DFT results

NaSr3TaO6 [R-3c], neutral Sr vacancy, 44-atom cell by vdW-DF2 -> net spin magnetisation per cell 1.992 Bohr magnetons, highest spin magnetic moment among all atomic sites 0.418 Bohr magnetons
TiTaGe [I4/mmm], (001) surface, 7.1 Å film by MGGAC -> computed bandgap energy 0.0 eV
Hg2CdSe3 [Cmc2_1] by r²SCAN -> G_Hill 13.54 GPa, VRH-averaged elastic modulus E 37.27 GPa, excess enthalpy over a mechanical mixture of P63mc CdSe and P63mc HgSe 4.581 meV/atom, ν_VRH 0.376, polycrystalline longitudinal sound velocity 3.111 km s⁻¹, speed of sound (shear waves, polycrystal) 1.386 km s⁻¹
AuPt4 (110) surface [I4/m], 13.3-Å-thick slab by HSE (remark: doubtful: it includes the strain energy of another functional's geometry) -> surface energy 2.0 J/m2
Al2FeB2 [P4/mbm], neutral B-on-Fe antisite, 40-site supercell by r²SCAN -> D(E) averaged from about 0.4 eV below to about 0.4 eV above EF 0.262 states/eV per atom, spin polarisation in the vicinity of the Fermi level 3.09 %, net spin magnetisation per cell 3.913 Bohr magnetons, highest spin magnetic moment among all atomic sites 0.953 Bohr magnetons
PtRh2Zr5 [Fmmm], Ag-on-Rh substitution, 1 of 8 replaced by GGA-PBEsol -> ΔE_sub 1.7 eV
Tl4CsI5 [Immm] by PET-OMat-S (machine-learned potential) -> K0 12 GPa
Ni5GeSi [P4/mmm], Sn-on-Ge substitution, 1 of 4 replaced by GGA-PBEsol -> D(E) averaged from about 0.4 eV below to about 0.4 eV above EF 0.453 states/eV per atom
ZnBeI4 [C2], Te-on-I substitution, 1 of 24 replaced by r²SCAN+D3(BJ) -> net spin magnetisation per cell 1 Bohr magnetons, highest spin magnetic moment among all atomic sites 0.386 Bohr magnetons
FeCr3 [R-3m] by GGA-PBEsol (remark: without LO-TO splitting) -> maximum zone-center phonon frequency (no LO-TO splitting) 345 cm⁻¹
TaZrC2 (010) surface [Pmmn], 9.1-Å-thick slab by MACE-MPA-0 (machine-learned potential) -> surface energy 2.0 J/m2
NiRuSc2 [P4/mmm] by GGA-PBEsol -> K0 136 GPa
TiCu2Ag2S4 [I-42m], Al-on-Ti substitution, 1 of 4 replaced by r²SCAN -> ΔE_sub 2.6 eV
chalcopyrite In0.5Ga0.5As (110) surface, 10.4-Å-thick slab by GGA-PBEsol -> ionization potential 4.9 eV
BiPS [P1] by AFQMC -> cohesive energy per atom 3.077 eV/atom
ordered BiAsSe2Te0.5S0.5 [P2/m] by rev-vdW-DF2 -> density 6.523 g/cm³, average nearest-neighbor distance ⟨dNN⟩ 2.692 Å, lattice parameter a 6.961 Å, unit cell dimension b 3.999 Å, cell parameter along the c axis 19.26 Å, conventional unit cell angle β 97.83 deg
ordered Hf0.75Zr0.25S1.25Te0.75 [Pm], Bi-on-Te substitution (next to 2 Hf and 1 Zr), 1 of 6 replaced by vdW-DF3-opt2 -> ΔE_sub 1.3 eV
YCa2SrSe4 [P2/m], neutral Ca-on-Y antisite, 32-site supercell by HSE -> D(E) averaged from about 0.4 eV below to about 0.4 eV above EF 0.210 states/eV per atom
GaIn6B3P4As6 [C2] by GGA-PBEsol (remark: doubtful: it relaxed to a cell whose proportions differ from the given one's by over 8%) -> E_f 0.0 eV/atom
Cu5CoTi6 (001) surface [C2/m], 18.9-Å-thick slab by r²SCAN (remark: doubtful) -> surface energy 1.8 J/m2
AlGa2AsSb2 [C222] by PET-OMat-S (machine-learned potential) -> K0 50 GPa
HfNb2Sn [P21/m] by HSE12 -> computed bandgap energy 0.0 eV
Al2Ba3O6 [I4/mmm] by r²SCAN -> lattice parameter a 3.862 Å, cell parameter along the c axis 21.78 Å, density 5.743 g/cm³, average nearest-neighbor distance ⟨dNN⟩ 2.112 Å, average bond length from Al to its 5 closest atoms 1.932 Å
Al5Mn2V (100) surface [I4/mmm], 9.5-Å-thick slab by SevenNet-0 (machine-learned potential) -> surface energy 1.4 J/m2
Nb2FeBa3O9 [P-3m1], Hf-on-Nb substitution, 1 of 6 replaced by r²SCAN (remark: doubtful) -> D(E) averaged from about 0.4 eV below to about 0.4 eV above EF 0.096 states/eV per atom
NiTa2O6 [P42/mnm] by HSEsol -> net spin moment 0.2 Bohr magnetons per atom
MnIr2Co [I-4m2], (100) surface, 5.5 Å film by PBEsol+DMFT -> largest lasting magnetic moment of any d shell in the paramagnetic regime 3.722 Bohr magnetons, largest instantaneous d-shell magnetic moment 3.853 Bohr magnetons
Zn4Cu3Ag [P4/mmm] by HSE -> D(E) averaged from about 0.4 eV below to about 0.4 eV above EF 0.206 states/eV per atom
Pd3Pb2Te2 [Pmmn], neutral Pd vacancy (9-fold site), 28-atom cell by r²SCAN -> D(E) averaged from about 0.4 eV below to about 0.4 eV above EF 0.326 states/eV per atom
MgBaO2 (001) surface [Pnma], 12.0-Å-thick slab by HISS+SOC -> ionization potential 6.2 eV
ZnRu6Ti5 [Immm], neutral Zn-on-Ti antisite (site 1 of 3), 24-site supercell by r²SCAN+SOC -> D(E) averaged from about 0.4 eV below to about 0.4 eV above EF 0.539 states/eV per atom
RbCuTe3 [C2/c], (001) surface, 7.7 Å film by HSE -> ionization potential 5.2 eV